Computed values

AbC/AcB structure of antiparallel (AP) bilayer PtS₂, strain: -4% biaxial, stacking order: bottom → top, anions: uppercase; rev-vdW-DF2 with spin-orbit coupling (remark: not checked against measurements); VB maximum position w.r.t. the vacuum above the slab (at 0.29 of the Γ→K segment): -5.953 eV; contribution of layer 1 from the bottom to the valence band maximum: 58 %; contribution of layer 2 from the bottom to the valence band maximum: 42 %; E_CBM(0.71 Γ→K) − E_vac (top side): -4.908 eV; proportion of the conduction-band-edge state localised in layer 1 from the bottom: 30 %; proportion of the conduction-band-edge state localised in layer 2 from the bottom: 70 %